Q: What does DFT (PBEsol) give for dihafnium silicide (I4/mcm, tetragonal)?
A: The formation energy is -0.80 eV atom⁻¹.
As measured, it has a formation enthalpy of -190 kJ/mol (298 K).

Task: estimate the HSEsol result for Ag16 Al8 Ga8 S1 Se31 (P1, triclinic).
Answer: formation energy -0.66 eV atom⁻¹

Q: What does DFT (r2SCAN) give for Ca3Os4Ge4 (I-43m)?
A: The formation energy is -0.34 eV atom⁻¹.

Q: What does DFT (r2SCAN) give for Bi7 O48 Ru16 Sb1 (P-31m, trigonal)?
A: The formation energy is -1.16 eV atom⁻¹.

Task: estimate the DFT (r2SCAN) result for L12 titanium trialuminide (Pm-3m, cubic).
Answer: formation energy -0.41 eV atom⁻¹
In the lab, TiAl3 (DO22, I4/mmm) shows a formation enthalpy of -146.4 kJ/mol, or -0.3793 eV/atom (298 K).

Q: What does DFT (r2SCAN) give for Fe1 O48 Sc7 W12 (P1, triclinic)?
A: The formation energy is -2.70 eV atom⁻¹.

Q: What does DFT (r2SCAN) give for Y3MnCo8 (R-3m)?
A: The formation energy is -0.10 eV atom⁻¹.

Task: estimate the r²SCAN+rVV10 result for Li2MgCl4 (Imma).
Answer: formation energy -2.17 eV atom⁻¹

Task: estimate the hybrid DFT (HSE06) result for Hf1 O12 Si4 Ti1 (C2, monoclinic).
Answer: formation energy -3.06 eV atom⁻¹

Task: estimate the HSE06+D3 result for Cu1 Ga1 Te4 Zn2 (I-42m, tetragonal).
Answer: formation energy -0.43 eV atom⁻¹

Q: What does DFT (r2SCAN) give for Ga1 Ge2 Np1 (P4/mmm, tetragonal)?
A: The formation energy is -0.40 eV atom⁻¹.

Q: What does hybrid DFT (HSE06) give for LuCu2O4 (I41/a)?
A: The formation energy is -1.69 eV atom⁻¹.

Task: estimate the r²SCAN+rVV10 result for As7 Cr1 S8 Si8 (P1, triclinic).
Answer: formation energy -0.30 eV atom⁻¹

Task: estimate the r²SCAN+U result for As4 Fe3 Mg3 O16 (P2_1/c, monoclinic).
Answer: formation energy -1.90 eV atom⁻¹

Task: estimate the r²SCAN+rVV10 result for Cd4 Se1 Te3 (I-42m, tetragonal).
Answer: formation energy -0.57 eV atom⁻¹

Task: estimate the r²SCAN+rVV10 result for tin monosulfide (P2_1/m, monoclinic).
Answer: formation energy -0.50 eV atom⁻¹
Experiment gives SnS (Pnma) a formation enthalpy of -100 kJ/mol (298 K).